First-principles data

We ran HSE06-D3(BJ)//r2SCAN+rVV10 on the etch step *Al + *OH + HF(g) + HF(g) → *Al-F + HF(g) + H2O(g) (HF turning OH into H2O, with a second HF as the proton's relay) on alpha-Al₂O₃(11̄02) bearing 4.1 terminal OH/nm² and 4.1 bridging OH/nm² (1.22 nm² cell) (remark: not checked against measurements; a higher saddle may lie on the way; a lower path may exist; the saddle covers only a later part of the step; the saddle covers only part of the step) and found that its reverse activation energy relative to the adsorbed products is 1.37 eV.

We ran DFT-r2SCAN on a Si dangling bond (backed by three C) near the interface of Al2O3 on 4H-SiC(0001) (0.8 Å into the 4H-SiC from interface 1, the Si face, (0001), of 4H-SiC against Al2O3, total charge 0, reaction: Si• + HCl → Si-Cl + H) (remark: one path at one site in one model; a doubtful saddle; no saddle lies above both ends; the path dips below its end; not checked against measurements) and found that its reverse activation energy is 0.76 eV.

When the etch step *InCl2 + Cl2(g) → *InCl2-Cl + Cl (on 1 As and 1 In), where Cl is shared with In (Cl2 splitting its Cl-Cl bond; once the site has reacted with 2 Cl2) on bare In0.5Ga0.5As(110) (1.46 nm² cell) is calculated with RPBE//r2SCAN+rVV10 (remark: not checked against measurements; a barrierless path may exist; a lower path may exist; a surface atom is also pulled from its site; the alloy is an ordered stand-in; the reacting atom has left the lattice; the saddle may be that of another motion), the reverse activation energy is 1.72 eV.

When the reaction O-Zr(C5H5)(NMe2)2* + H2O → O-Zr(C5H5)(NMe2)(OH)* + HNMe2 (co-reactant's ligand exchange; following O-H* + ZrCp(NMe2)3 → O-Zr(C5H5)(NMe2)2* + HNMe2; the grafted Zr is bonded to one O of the surface; one surface proton has also moved) on amorphous Ta2O5 with 4.7 OH per nm² (1.27 nm² cell) is calculated with ωB97M-V//r2SCAN+rVV10 (remark: r2SCAN+rVV10 missed its lab check on barriers; a barrierless path may exist; a lower path may exist; one patch of a glass that a learned potential made; other bonds change too; the starting surface has a lower form), the reverse activation energy from the adsorbed products is 1.80 eV and the overall barrier height, largest energy difference between any state and a later, higher one, counting desorption is 0.68 eV.

We ran r2SCAN+rVV10 on the etch step *HfBr + HBr(g) → *HfBr-Br + H (on 1 O), where Br is shared with Hf (HBr splitting its H-Br bond; once the site has reacted with 1 HBr) on clean m-HfO₂(1̄11) (1.31 nm² cell) (remark: not checked against measurements; the product isn't quite the equation's; the saddle may be that of another motion) and found that its energy barrier of the back reaction from an intermediate is 0.70 eV.

When an As atom with a dangling bond and two back bonds to Ga near the boundary between Al₂O₃ and As-terminated (001) GaAs (0.7 Å into the GaAs from interface 1, the upper As-terminated (001) face of GaAs against Al2O3, total charge 0, reaction: As-H → bare As + H on a nearby anion) is calculated with HISS (remark: one path at one site in one model; the atom ends bonded to another, not bare; not checked against measurements), the reverse activation energy is 0.38 eV and the total-energy change from initial to final state is 1.16 eV.

When the reaction BH3(g) → BH2* + H* (dissociative adsorption) at two bonded surface atoms (bare Si and bare Si) on otherwise H-saturated Si(110) (1.25 nm² cell) is calculated with HSE06-D3(BJ)//r2SCAN+rVV10 (remark: r2SCAN+rVV10 missed its lab check on barriers; a higher saddle may lie on the way; the saddle covers only a later part of the step; the saddle covers only part of the step), the reverse activation energy is 0.29 eV.

We ran HSE06-D3(BJ)//r2SCAN+rVV10 with a ωB97M-V cluster correction on the etch step (*Ge)2GeBr2 + H2O(g) → (*Ge)GeBr2(OH) + *GeH (H2O breaking the Ge-Ge back bond; once the site has reacted with 1 Br2) on Br-Ge(100) surface (2×1, 1 Br on each dimer atom) (1.28 nm² cell) (remark: r2SCAN+rVV10 missed its lab check on barriers; a higher saddle may lie on the way; includes the strain of a crowded layer; one ligand starts as a bridge to another atom; other bonds change too; the saddle covers only a later part of the step; the saddle covers only part of the step) and found that its reverse activation energy is 0.96 eV.

We ran HISS on near-interface V_O, SiO₂ on the polar faces of GaN (6.1 Å into the amorphous SiO2 from interface 1, the Ga face, (0001), of GaN against SiO2, total charge +1, reaction: Si-H-Si → Si-Si + H on a nearby anion) (remark: one path at one site in one model; more than one step, with one saddle converged; the products have a lower arrangement; not checked against measurements) and found that its reverse activation energy is 0.79 eV.

When the etch step (*C)2(*CH)CH + NF2(g) → (*C)2(*CH)C• + NHF2(g) (NF2• taking H) on diamond(100)-(2×1) with each dimer atom capped by one H (1.01 nm² cell) is calculated with RPBE//r2SCAN+rVV10 (remark: r2SCAN+rVV10 missed its lab check on barriers; semilocal DFT tends to lower or remove radicals' barriers; the product is barely a minimum), the reverse activation energy relative to the adsorbed products is 0.02 eV.

We ran rev-vdW-DF2//r2SCAN+rVV10 on the reaction OH* + EtSH → SEt* + H2O (surface group's replacement) on hexagonal La₂O₃(0001) hydroxylated to 10.0 OH/nm² (1.20 nm² cell) (remark: not checked against measurements; a barrierless path may exist; a higher saddle may lie on the way; a lower path may exist; the product isn't quite the equation's; the saddle covers only a later part of the step; the saddle covers only part of the step) and found that its reverse barrier height with respect to an intermediate is 0.05 eV.

When the etch step (*Si)Ge(OH)3 + H2O(g) + H2O(g) → *SiH + Ge(OH)4(g) + H2O(g) (H2O breaking the last Ge-Si back bond, with a second H2O as the proton's relay; once the site has reacted with 2 H2O) on (2×1) Si₀.₅Ge₀.₅(100) with one hydrogen atom chemisorbed on each atom of the surface dimers (at the Ge that starts bonded to O at 1.78, O at 1.79, O at 1.80 and Si at 2.39 Å, whose 2.39 Å bond breaks, 1.22 nm² cell) is calculated with RPBE//r2SCAN+rVV10 (remark: r2SCAN+rVV10 missed its lab check on barriers; a lower path may exist; may include the relief of strain in an etched pit; one random arrangement of the alloy), the reverse activation energy relative to the adsorbed products is 1.94 eV.

We ran r2SCAN+rVV10 on Si_2O≡Si dangling bond near the Si(001)/Al₂O₃ interface (0.6 Å into the Si from interface 2, the lower (001) face of Si against Al2O3, total charge 0, reaction: Si-F + H2O → Si-OH + HF) (remark: one path at one site in one model; an end point may not be fully relaxed; the path dips below its end; not checked against measurements) and found that its reverse activation energy is 0.54 eV and its total-energy change from initial to final state is 1.40 eV.

When the reaction AlCl3 → AlCl2* + Cl* (dissociative adsorption) on unpassivated Co(0001) surface (0.84 nm² cell) is calculated with r2SCAN+rVV10 (remark: this method missed its lab check on barriers; a barrierless path may exist; a higher saddle may lie on the way; other bonds change too; the saddle covers only a later part of the step; the saddle covers only part of the step; the saddle may be that of another motion), the reverse activation energy is 0.27 eV.

When the etch step (*O)2Si(OH)2 + H2O(g) → (*O)Si(OH)3 + *OH (H2O breaking the Si-O back bond) on amorphous SiO₂ with an OH coverage of 4.1 nm⁻² (at a site where one Si atom starts bonded to O at 1.60, O at 1.63, O at 1.64, O at 1.64 Å, 1.45 nm² cell) is calculated with rev-vdW-DF2//r2SCAN+rVV10 (remark: r2SCAN+rVV10 missed its lab check on barriers; a higher saddle may lie on the way; one patch of a glass that a learned potential made; one site of one small amorphous model; the surface is metastable, as it has a lower form), the reverse activation energy is 0.92 eV.

We ran RPBE//r2SCAN+rVV10 on the reaction In(CH3)3(g) → In(CH3)2* + CH3* (dissociative adsorption) at two atoms of one trimer (bare As and bare As) on clean InAs(111)B-2×2 (1.92 nm² cell) (remark: r2SCAN+rVV10 missed its lab check on barriers; other bonds change too) and found that its reverse activation energy is 0.60 eV.